Simulation summary

With DFT (PBEsol), we obtain for Co₃LaKGe₃ (P4/nmm, no. 129) a B0 of 28 GPa. With r2SCAN meta-GGA, we obtain for Al₄Ni₃Mn (P4/mmm, no. 123) a B0 of 138 GPa. With r2SCAN meta-GGA, we obtain for RuZn3 (I4/mmm) a B0 of 152 GPa. With r2SCAN meta-GGA, we obtain for Pd₄Zr₄Lu₃ (I4/mmm, no. 139) a B0 of 105 GPa.